Relaxed structures from a DFT study of the aqueous cleavage of the Ge-O bond of Ge(OH)3-OGe(OH)3 (a cluster model of GeO2) by acid hydrolysis with H3O⁺; 2 further explicit waters

They can include metastable forms and fragments. Learned potentials proposed many of the starting structures.

The reactants' complex (2 Ge, 13 H and 10 O atoms, charge +1, singlet), relaxed in B3LYP-D4 in a continuum of water:
25
pbc="F F F"
O 0.602 -3.125 2.09
Ge 0.225 -1.498 1.523
O 0.838 -0.453 2.796
O -1.531 -1.288 1.212
O 0.971 -1.228 -0.059
Ge 1.29 0.224 -1.016
O 0.247 1.571 -0.508
O 0.813 -0.265 -2.656
O 2.963 0.777 -0.886
O -1.94 -0.653 -2.737
O -2.17 0.544 -0.519
O 0.744 2.194 2.062
H 0.221 -3.819 1.527
H 0.797 0.508 2.561
H -2.08 -1.369 2.011
H 0.445 1.875 0.421
H 1.154 0.328 -3.347
H 3.61 0.076 -1.078
H -0.969 -0.548 -2.872
H -2.16 0.061 -1.444
H -2.362 -0.206 -3.488
H -2.02 -0.176 0.18
H -1.31 1.078 -0.502
H 0.05 2.715 2.499
H 1.57 2.678 2.229

The products' complex (2 Ge, 13 H and 10 O atoms, charge +1, singlet), relaxed in B3LYP-D4 in a continuum of water:
25
pbc="F F F"
O -1.009 3.692 -0.977
Ge -0.815 1.98 -0.575
O -2.12 1.203 -1.454
O -0.88 1.717 1.201
O 0.743 1.295 -1.075
Ge -0.42 -2.27 -0.779
O 0.787 -1.359 -1.661
O -2.003 -1.502 -1.071
O -0.396 -3.977 -1.237
O 2.723 0.976 0.825
O 0.726 -0.061 2.127
O 0.024 -2.252 0.957
H -0.348 4.255 -0.541
H -2.114 0.222 -1.322
H -1.733 1.935 1.614
H 0.749 -0.384 -1.472
H -2.732 -1.898 -0.564
H -0.783 -4.138 -2.114
H 3.166 1.718 1.269
H 3.435 0.396 0.506
H 1.458 1.334 -0.394
H 0.024 0.621 1.844
H 1.582 0.263 1.689
H -0.531 -2.821 1.518
H 0.466 -0.942 1.685

An intermediate (2 Ge, 13 H and 10 O atoms, charge +1, singlet), relaxed in B3LYP-D4 in a continuum of water:
25
pbc="F F F"
O -1.565 -2.448 -0.665
Ge -0.426 -1.976 0.616
O -0.723 -3.025 2.003
O 1.28 -2.029 0.086
O -0.79 -0.305 1.001
Ge -0.984 1.196 0.05
O 0.2 2.262 0.941
O -2.503 2.087 0.32
O -0.047 1.279 -1.484
O 2.248 0.083 -1.112
O -2.397 0.056 -1.278
O 2.799 1.586 0.823
H -1.254 -3.159 -1.25
H -0.084 -2.888 2.723
H 1.619 -2.921 -0.102
H -0.062 2.406 1.864
H -2.327 2.896 0.829
H -0.555 0.914 -2.227
H 1.954 -0.787 -0.691
H 3.335 2.361 0.593
H 1.385 0.534 -1.391
H -3.321 0.191 -1.011
H -2.238 -0.919 -1.242
H 2.59 0.687 -0.325
H 1.865 1.918 0.93

An intermediate (2 Ge, 13 H and 10 O atoms, charge +1, singlet), relaxed in B3LYP-D4 in a continuum of water:
25
pbc="F F F"
O 1.816 -0.777 -1.639
Ge 1.924 -0.738 0.128
O 3.398 0.118 0.566
O 1.791 -2.289 0.946
O 0.469 0.251 0.581
Ge -1.425 -0.265 0.753
O -1.645 0.691 2.233
O -0.914 -1.97 0.884
O -1.952 0.368 -0.806
O 0.645 2.623 -0.209
O 0.077 1.224 -2.458
O -3.41 -0.76 1.026
H 2.592 -1.162 -2.079
H 3.617 0.034 1.51
H 0.831 -2.493 1.036
H -0.796 1.036 2.554
H -1.65 -2.599 0.952
H -1.212 0.666 -1.392
H 0.578 1.268 0.325
H 1.542 2.989 -0.151
H 0.506 2.392 -1.159
H -0.083 1.368 -3.402
H 0.752 0.512 -2.39
H -3.632 -1.195 1.869
H -3.82 -1.293 0.321

An intermediate (2 Ge, 13 H and 10 O atoms, charge +1, singlet), relaxed in B3LYP-D4 in a continuum of water:
25
pbc="F F F"
O -1.766 3.008 0.168
Ge -1.157 1.588 -0.683
O 0.292 2.148 -1.561
O -2.33 0.801 -1.725
O -0.578 0.311 0.446
Ge -0.387 -1.835 0.184
O -0.212 -3.645 0.074
O -2.004 -1.608 -0.569
O -0.194 -1.723 1.954
O 1.546 1.19 1.877
O 1.014 -1.349 -0.865
O 2.32 0.8 -0.603
H -2.644 2.866 0.562
H 0.304 3.103 -1.744
H -2.368 -0.156 -1.465
H -0.288 -3.976 -0.834
H -2.349 -2.453 -0.901
H -0.003 -2.604 2.315
H 1.874 0.614 2.587
H 1.538 2.089 2.244
H 0.121 0.641 1.074
H 1.523 -2.129 -1.144
H 2.219 1 0.38
H 1.682 1.439 -1.052
H 1.849 -0.119 -0.719
